PET-OMat-S (machine-learned potential) run on Zr4Ti4Cu3Ag (I4mm) finished: maximum zone-centre vibrational frequency of the computational cell = 271.5 cm-1
HSE06 hybrid DFT run on IrPtGe2(001) surface (#11), 6.2 Å thick (remark: doubtful: it includes the strain energy of another functional's geometry) finished: surface energy per unit area = 1.54 J m-2
DFT (PBEsol) run on PbSnPo2(11-20) surface (#166), 4.6 Å thick finished: calculated Eg (direct) = 0.577 eV
DFT (PBEsol) run on Sn2HgSe3 (#15), Te replacing Se (4-fold site), 1 out of 12 finished: ΔE_sub = 0.33 eV
r2SCAN+rVV10 run on MgCdSSe (P3m1), (11-20) surface, 10.4 Å film finished: surface energy per unit area = 0.57 J m-2
DFT (PBEsol) run on magnesium hafnate (MgHfO3) (#148) (remark: doubtful: two programs disagree under PBEsol) finished: electron effective mass = 0.53 m_0
HISS run on Hf2ZrNb2S10 (#156), neutral Li in an interstitial position, 45-site supercell finished: DOS within ~0.4 eV of EF = 0.308 states/eV per atom
MACE-MPA-0 (machine-learned potential) run on Ti3TaGa2N2 (#156), Mn replacing Ti (site 2 of 3), 1 out of 12 finished: ΔE_sub = 1.88 eV
r2SCAN+rVV10+SOC run on ScIn2N3(010) surface (#71), 4.6 Å thick finished: surface energy per unit area = 1.22 J m-2
HSE06 hybrid DFT run on MgIrZn, (110) surface slab, around 9 angstroms thick, outermost magnesium swapped out for cadmium finished: WF = 4.52 eV
HSEsol run on rh-indium sesquioxide, As replacing O, 1 out of 24 finished: calculated gap between the highest occupied and lowest unoccupied levels = 1.016 eV, net spin magnetisation per cell = 1 Bohr magnetons, max. atomic spin moment ms = 0.390 Bohr magnetons
rev-vdW-DF2 run on SnTe5 (Cmcm) finished: calculated VBM–CBM gap = 0.00 eV
r2SCAN+rVV10 run on ordered W0.5Mo0.5O3 (#6), isolated sheet, 1-layer finished: cleavage energy Ecl = 0.43 J m-2
GAM run on CaTl2Br4 (C2/m), (001) surface, 15.8 Å film finished: ionization potential = 5.98 eV
HSEsol run on aluminium niobate (AlNbO4) (#15), (010)-oriented surface, 10.1 Å thick finished: electron affinity = 3.64 eV
DFT (PBEsol) run on SrCu2O3 (#65), Bi replacing Cu, 1 out of 12 finished: DOS within ~0.4 eV of EF = 0.296 states/eV per atom